First-principles data

crystal & space group & system & functional & remark & result \\
\hline
tetragonal SnAl$_2$BaO$_6$ & No. 123 & - & BLYP & - & density of states within about 0.2 eV of the Fermi level 0.233 states/eV per atom \\
HInO2 & Pa-3 & started as Pa-3 & SevenNet-l3i5 (machine-learned potential) & - & energy relative to the Pmn21 structure 44.20 meV/atom \\
orthorhombic Ni$_2$PtFe & No. 25 & - & PBEsol & - & net moment 1.18 μB per atom \\
Ga2AsN & Cm & - & PBEsol & - & calculated smallest direct gap 0.412 eV \\
hexagonal HgAg$_2$ & No. 191 & - & r2SCAN & doubtful & mean Fermi velocity 11.35 10⁵ m/s \\
monoclinic Ti$_3$HfO$_8$ & No. 8 & shear strain of +6.75% between the [100] and [010] directions & PBE & - & calculated smallest direct gap 3.046 eV \\
hexagonal ReMo$_3$S$_8$ & No. 187 & external pressure of 1 GPa & SCAN & - & density of states within about 0.4 eV of the Fermi level 0.234 states/eV per atom \\
CoBr$_2$ & - & 2D form & PBE & not the ground state & work function 5.14 eV \\